A N-for-Te substitution in cubic ZnTe was studied in DD-RSH-CAM, where its nearest-neighbour N–Zn distance, charge state -1 equals 1.99 Å and its nitrogen displacement from the lattice site in the -1 charge state equals 0.00 Å.